First-principles data

At the r2SCAN+rVV10 level, CdBeSeS [Cc] shows a shear modulus of elasticity of 32 GPa and a Young's modulus of 83 GPa.
At the r2SCAN+rVV10 level, LiNiIn2 [Fm-3m] shows a shear modulus of elasticity of 48 GPa and a Young's modulus of 122 GPa.
According to r2SCAN+rVV10, monoclinic Ra₅PS₃ [Cm] has a shear modulus of elasticity of 18 GPa and a Young's modulus of 44 GPa.
At the DFT (PBEsol) level, Mg2Zr7C3N6 [P-31m] shows a shear modulus of elasticity of 162 GPa and a Young's modulus of 391 GPa.
According to r2SCAN+rVV10, orthorhombic Ba₅Ga₂ [Ibam] has a shear modulus of elasticity of 10 GPa and a Young's modulus of 26 GPa.
At the r2SCAN meta-GGA level, monoclinic Hf₆Zr₈N₁₉ [C2/m] shows a shear modulus of elasticity of 111 GPa and a Young's modulus of 280 GPa.
According to r2SCAN meta-GGA, CrB-type ScSi has a shear modulus of elasticity of 76 GPa and a Young's modulus of 184 GPa.
According to r2SCAN meta-GGA, triclinic Sc₄Ti₄TeO₁₆ [P-1] has a shear modulus of elasticity of 53 GPa and a Young's modulus of 139 GPa.
At the r2SCAN meta-GGA level, triclinic Nb₄O₉(O₂) [P1] shows a shear modulus of elasticity of 70 GPa and a Young's modulus of 179 GPa.
According to r2SCAN meta-GGA, BaZr2N3 [P-3m1] has a shear modulus of elasticity of 115 GPa and a Young's modulus of 280 GPa.
According to r2SCAN meta-GGA, orthorhombic YRuSi₂ [Cmcm] has a shear modulus of elasticity of 75 GPa and a Young's modulus of 190 GPa.
At the r2SCAN meta-GGA level, orthorhombic Ba₂CdHfO₅ [Pmma] shows a shear modulus of elasticity of 52 GPa and a Young's modulus of 137 GPa.
At the r2SCAN+rVV10 level, rhombohedral K₄YBi₃S₈ [R-3m] shows a shear modulus of elasticity of 30 GPa and a Young's modulus of 75 GPa.
According to r2SCAN+U, monoclinic MnSiAs₂O₆ [P2₁/c] has a shear modulus of elasticity of 11 GPa and a Young's modulus of 29 GPa.
At the r2SCAN meta-GGA level, ZrZnGa2 [I4/mmm] shows a shear modulus of elasticity of 63 GPa and a Young's modulus of 158 GPa.
At the r2SCAN meta-GGA level, Ca2LaCd2Ge2O8(AsO4) [Ibca] shows a shear modulus of elasticity of 46 GPa and a Young's modulus of 123 GPa.